crystal & symmetry & theory & remark & energy of mixing ΔE_mix (reference states: Cd₂ZnSe₂Te and Cd₂ZnS₂Te, both in space group Cm) [meV atom⁻¹] \\
\hline
triclinic Cd8 S7 Se1 Te4 Zn4 & P1, No. 1 & revPBE+D3(BJ) & doubtful: it includes the strain energy of another functional's geometry & -3.351 \\